According to GGA-PBE, TiSi2O6 (C222) has a density of 2.319 g/cm³, a mean distance to the nearest neighbour of 1.648 Å, a lattice constant a of 5.171 Å, a lattice constant b of 9.474 Å, a lattice constant c of 5.847 Å and a mean distance from the Ti site to its 4 nearest neighbours of 1.810 Å.